Task: estimate the PET-OMat-S (machine-learned potential) result for HfTa2W8 (C2/m) (+1.5% uniaxial strain along [001]).
Answer: E_strain 2.945 meV atom⁻¹ and uniaxial tensile stress (negative in compression) 3.683 GPa

Q: What does PBEsol give for monoclinic CdHg3Mg4S2Se6 (Cm, No. 8) (under uniaxial strain of +2% in the [010] direction, other dimensions fixed)?
A: The E_strain is 2.258 meV atom⁻¹ and the uniaxial tensile stress (negative in compression) is 1.421 GPa.

Task: estimate the SCAN result for trigonal B2PAs (P3m1, No. 156) (-1.2% (0001) biaxial strain).
Answer: E_strain 5.329 meV atom⁻¹ and mean in-plane normal stress in the tension-positive convention -5.648 GPa

Q: What does MACE-MPA-0 (machine-learned potential) give for tetragonal dimolybdenum nitride (applied [110]–[001] shear of +2.4%)?
A: The E_strain is 1.098 meV atom⁻¹ and the shear stress σs is 1.218 GPa.

Task: estimate the rigid-ion Morse (force field) result for ilmenite-type zinc metagermanate (applied [0001]–[1-100] shear of +1.5%).
Answer: E_strain 0.386 meV atom⁻¹ and shear stress σs 0.835 GPa

Q: What does PET-OMat-S (machine-learned potential) give for Ba3Ag3AuIn2 (Cm) (-0.5% biaxial strain in the (100) plane)?
A: The E_strain is 0.286 meV atom⁻¹ and the mean in-plane normal stress in the tension-positive convention is -0.283 GPa.

Task: estimate the PET-OMat-S (machine-learned potential) result for MgCdHg4S6 (Cm) (+0.8% uniaxial strain along [100]).
Answer: E_strain 0.241 meV atom⁻¹ and uniaxial tensile stress (negative in compression) 0.372 GPa

Q: What does SevenNet-l3i5 (machine-learned potential) give for α-bismuth oxide (-2% [100] uniaxial strain)?
A: The E_strain is 1.159 meV atom⁻¹ and the uniaxial tensile stress (negative in compression) is -1.083 GPa.

Task: estimate the optB88-vdW result for Ca2ZnNSb (P21/m) (-1% biaxial strain in the (100) plane).
Answer: E_strain 1.555 meV atom⁻¹ and mean in-plane normal stress in the tension-positive convention -1.119 GPa

Q: What does BEEF-vdW give for tetragonal Y2Ni4AlSi3 (P-4m2, No. 115) (+1.6% (001) biaxial strain)?
A: The E_strain is 3.833 meV atom⁻¹ and the mean in-plane normal stress in the tension-positive convention is 2.615 GPa.

Task: estimate the LDA result for tetragonal Ta2Co2Al (P4/mbm, No. 127) ((001) plane strained biaxially by +3%, remaining dimensions unchanged) (remark: doubtful).
Answer: E_strain 36.58 meV atom⁻¹

Task: estimate the r²SCAN result for tetragonal Ta2Ir5RuGe4 (I4/mmm, No. 139) (+1.6% (001) biaxial strain) (remark: doubtful).
Answer: E_strain 10.33 meV atom⁻¹

Task: estimate the r²SCAN+D3(BJ) result for triclinic Hf4ZrTiS2Se10 (P1, No. 1) (+1% (001) biaxial strain).
Answer: E_strain 1.190 meV atom⁻¹ and mean in-plane normal stress in the tension-positive convention 0.846 GPa

Task: estimate the r²SCAN+D4 result for 27H-SiC (P3m1) (+1% uniaxial strain along [11-20]).
Answer: E_strain 1.576 meV atom⁻¹ and uniaxial tensile stress (negative in compression) 4.888 GPa

Q: What does PBEsol give for GaAl2PAs2 (Imm2) (-1% biaxial strain in the (100) plane)?
A: The E_strain is 2.293 meV atom⁻¹ and the mean in-plane normal stress in the tension-positive convention is -1.622 GPa.

Task: estimate the PET-OMAD-S+D3(BJ) (machine-learned potential) result for triclinic C9H5N (P-1, No. 2) ((001) plane strained biaxially by +1.5%, remaining dimensions unchanged).
Answer: E_strain 0.226 meV atom⁻¹ and mean in-plane normal stress in the tension-positive convention 0.200 GPa